Simulation summary

The reaction RuCp2 → C10H9Ru* + H* (by C-H scission; RuCp2 = bis(cyclopentadienyl)ruthenium) at a full inhibitor layer of acetic acid (bound by AcOH → C2H3O2* + ½ H2; 7.6 per nm²) on bare ruthenium(0001) (1.57 nm² periodic slab, gas held at 10 Pa) was studied in transition-state theory on r²SCAN+rVV10 (remark: not checked against measurements; from a constrained structure, not a true saddle; the inhibitors move aside, over an unknown barrier; with estimated vibrations), where its log10 of the forward prefactor in s⁻¹ at 250 °C, with the adsorbed state as the initial state equals 12.1 and its log10 of the rate constant from the adsorbed state in s⁻¹ at 250 °C equals -46.7.

Within transition-state theory on r²SCAN+rVV10, the reaction [C2H5O]* + Hf(NMe2)4 → NMe2* + [C2H5O]Hf(NMe2)3 (Hf(NMe2)4 = tetrakis(dimethylamido)hafnium) at a full inhibitor layer of ethanol (bound by EtOH → C2H5O* + ½ H2; 5.4 per nm²) on bare cobalt(0001) (1.47 nm² periodic slab, gas held at 10 Pa) (remark: not checked against measurements; an unconfirmed saddle; with estimated vibrations) is found to have a log10 of the forward prefactor in s⁻¹ at 250 °C, with the adsorbed state as the initial state of 9.9 and a log10 of the rate constant from the adsorbed state in s⁻¹ at 250 °C of -9.7.

Within transition-state theory on r²SCAN+rVV10, the reaction [CHO2]* + MoO2Cl2 → Cl* + [CHO2]MoO2Cl* at a full inhibitor layer of HCOOH (bound by HCOOH + OH* → CHO2* + H2O; 4.5 per nm²) on amorphous Al₂O₃ with 7.2×10¹⁴ OH/cm² (1.11 nm² periodic slab, gas held at 10 Pa) (remark: not checked against measurements; an unconfirmed saddle; one patch of a glass that a learned potential made; the slab has a lower form; with estimated vibrations) is found to have a log10 of the forward prefactor in s⁻¹ at 400 °C, with the adsorbed state as the initial state of 13.1 and a log10 of the rate constant from the adsorbed state in s⁻¹ at 400 °C of 2.1.

Within transition-state theory on r²SCAN+rVV10, the reaction O-H* + RuCp2 → O-Ru(C5H5)* + CpH (RuCp2 = bis(cyclopentadienyl)ruthenium) at a full inhibitor layer of butylphosphonic acid (bound by BuPO3H2 + OH* → PC4H10O3* + H2O; 3.4 per nm²) on amorphous SiO₂ with 4.1×10¹⁴ OH/cm² (1.45 nm² periodic slab, gas held at 10 Pa) (remark: not checked against measurements; a structure isn't fully relaxed; from a constrained structure, not a true saddle; one patch of a glass that a learned potential made; the slab has a lower form; with estimated vibrations) is found to have a log10 of the forward prefactor in s⁻¹ at 250 °C, with the adsorbed state as the initial state of 11.6 and a log10 of the rate constant from the adsorbed state in s⁻¹ at 250 °C of -54.5.

The reaction MoCl5 → MoCl4* + Cl* at a full inhibitor layer of acetone (bound by acetone → C3H5O* + ½ H2; 4.6 per nm²) on bare molybdenum(110) (1.54 nm² periodic slab, gas held at 10 Pa) was studied in transition-state theory on r²SCAN+rVV10 (remark: not checked against measurements; each molecule is taken to wait as the bound ion; from a constrained structure, not a true saddle; the adsorbed precursor is ionized, so this holds only at about one per cell; the inhibitors move aside, over an unknown barrier; with estimated vibrations), where its log10 of the forward prefactor in s⁻¹ at 400 °C, with the adsorbed state as the initial state equals 12.0 and its log10 of the rate constant from the adsorbed state in s⁻¹ at 400 °C equals 8.8.

The reaction Si(nBu)(OH)3 → Si(nBu)(OH)2* + OH* (Si(nBu)(OH)3 = butyltrihydroxysilane) on amorphous HfO₂ with 6.7×10¹⁴ OH/cm² (1.19 nm² periodic slab, gas held at 10 Pa) was studied in transition-state theory on r²SCAN+rVV10 (remark: this method missed its lab check on sticking probabilities; one patch of a glass that a learned potential made; other bonds change too; with estimated vibrations), where its log10 of the forward prefactor in s⁻¹ at 250 °C, with the adsorbed state as the initial state equals 12.9 and its log10 of the rate constant from the adsorbed state in s⁻¹ at 250 °C equals 5.6.

Within transition-state theory on r²SCAN+rVV10, the reaction HfCp(NMe2)3 → Hf(C5H5)(NMe2)2* + NMe2* (HfCp(NMe2)3 = (cyclopentadienyl)tris(dimethylamido)hafnium) at a full inhibitor layer of butylphosphonic acid (bound by BuPO3H2 → PC4H10O3* + ½ H2; 5.4 per nm²) on bare W(110) (1.48 nm² cell, gas at 10 Pa) (remark: not checked against measurements; a surface atom is drawn up, over an unknown barrier; from a constrained structure, not a true saddle; with estimated vibrations) is found to have a log10 of the forward prefactor in s⁻¹ at 250 °C, with the adsorbed state as the initial state of 8.2 and a log10 of the rate constant from the adsorbed state in s⁻¹ at 250 °C of -89.3.

The reaction HfCpCl3 → HfCl3* + C5H5* (HfCpCl3 = trichloro(cyclopentadienyl)hafnium) at a full inhibitor layer of aniline (bound by aniline → C6H6N* + ½ H2; 5.4 per nm²), less one molecule per cell, on bare copper(111) (1.48 nm² periodic slab, gas held at 10 Pa) was studied in transition-state theory on r²SCAN+rVV10 (remark: not checked against measurements; the top may be a constrained point on the way into the layer; with estimated vibrations), where its log10 of the forward prefactor in s⁻¹ at 250 °C, with the adsorbed state as the initial state equals 12.7 and its log10 of the rate constant from the adsorbed state in s⁻¹ at 250 °C equals -10.1.

Within transition-state theory on r²SCAN+rVV10, the reaction [C5H7O2]* + Ru(dmpd)2 → dmpd* + [C5H7O2]Ru(dmpd) (Ru(dmpd)2 = bis(2,4-dimethylpentadienyl)ruthenium) at a full inhibitor layer of acetylacetone (enol) (bound by Hacac + NH2* → C5H7O2* + NH3; 3.4 per nm²), less one molecule per cell, on a-Si₃N₄ with 4.3 NH₂/nm² and 4.3 NH/nm² (1.16 nm² periodic slab, gas held at 10 Pa) (remark: not checked against measurements; from a constrained structure, not a true saddle; its edge-sharing tetrahedra may be unusually reactive; one patch of a glass that a learned potential made; the slab has a lower form; with estimated vibrations) is found to have a log10 of the forward prefactor in s⁻¹ at 250 °C, with the adsorbed state as the initial state of 12.9 and a log10 of the rate constant from the adsorbed state in s⁻¹ at 250 °C of -55.7.

Within transition-state theory on r²SCAN+rVV10, the reaction O-H* + MoCl5 → O-MoCl4* + HCl at a full inhibitor layer of (dimethylamino)trimethylsilane (bound by SiMe3(NMe2) + H* → SiC3H9* + C2H7N; 3.0 per nm²) on hydroxylated monoclinic ZrO2(-111), with 4.5 bridging OH per nm² (1.33 nm² cell, gas at 10 Pa) (remark: not checked against measurements; from a constrained structure, not a true saddle; with estimated vibrations) is found to have a log10 of the forward prefactor in s⁻¹ at 400 °C, with the adsorbed state as the initial state of 12.4 and a log10 of the rate constant from the adsorbed state in s⁻¹ at 400 °C of -5.1.

Within transition-state theory on r²SCAN+rVV10, the reaction butanal → C4H7O* + H* (by C-H scission) on O-covered TiN(111) (1 ML O in the sites the next N layer would occupy), 1/3 of the O carrying H (0.93 nm² periodic slab, gas held at 10 Pa) (remark: this method missed its lab check on sticking probabilities; a lower path may exist; with estimated vibrations) is found to have a log10 of the forward prefactor in s⁻¹ at 250 °C, with the adsorbed state as the initial state of 11.6 and a log10 of the rate constant from the adsorbed state in s⁻¹ at 250 °C of -22.1.

Within transition-state theory on r²SCAN+rVV10, the reaction N-H* + PH2(tBu) → N-PH2* + isobutane (PH2(tBu) = (tert-butyl)phosphine) on amorphous Si₂N₂O (1.7 NH₂/nm², 3.4 OH/nm², 3.4 NH/nm²) (1.18 nm² periodic slab, gas held at 10 Pa) (remark: this method missed its lab check on sticking probabilities; its edge-sharing tetrahedra may be unusually reactive; one patch of a glass that a learned potential made; the slab has a lower form; with estimated vibrations) is found to have a log10 of the forward prefactor in s⁻¹ at 250 °C, with the adsorbed state as the initial state of 11.5 and a log10 of the rate constant from the adsorbed state in s⁻¹ at 250 °C of -18.5.

The reaction HfCp(NMe2)3 → Hf(C5H5)(NMe2)2* + NMe2* (HfCp(NMe2)3 = (cyclopentadienyl)tris(dimethylamido)hafnium) on amorphous Ta2O5 with 4.7 OH per nm² (1.27 nm² cell, gas at 10 Pa) was studied in transition-state theory on r²SCAN+rVV10 (remark: this method missed its lab check on sticking probabilities; one patch of a glass that a learned potential made; the slab has a lower form; with estimated vibrations), where its log10 of the forward prefactor in s⁻¹ at 250 °C, with the adsorbed state as the initial state equals 13.1 and its log10 of the rate constant from the adsorbed state in s⁻¹ at 250 °C equals 9.3.

The reaction Si-H* + Ge2H6 → Si-GeH3* + GeH4 on 2×1-reconstructed Si(100) with both atoms of each dimer terminated by one H apiece (1.18 nm² periodic slab, gas held at 10 Pa) was studied in transition-state theory on r²SCAN+rVV10 (remark: this method missed its lab check on sticking probabilities; with estimated vibrations), where its log10 of the forward prefactor in s⁻¹ at 250 °C, with the adsorbed state as the initial state equals 12.7 and its log10 of the rate constant from the adsorbed state in s⁻¹ at 250 °C equals -9.6.